Computed values

[rSCAN] zinc blende AlP [F-43m, No. 216], +2% uniaxial deformation along [110], cell otherwise fixed: computed Eg (direct) = 3.611 eV [observed: unstrained AlP (zincblende, F-43m): smallest direct gap 3.63 eV (4 K, optical)]
[r2SCAN] KLiSe6At2 [R3, No. 146] (remark: without LO-TO splitting): ω_max(Γ) = 351 cm-1
[PET-MAD-S 1.6 (machine-learned potential)] KInSi [P-6m2, No. 187]: wavenumber of the lowest-lying optical phonon at the Brillouin zone centre (negative if imaginary) = 88.20 cm-1
[r²SCAN+SOC] Sn3Cu2In [P-6m2, No. 187]: density of electronic states g(E) within roughly 0.2 eV on either side of the Fermi level = 0.400 states/eV per atom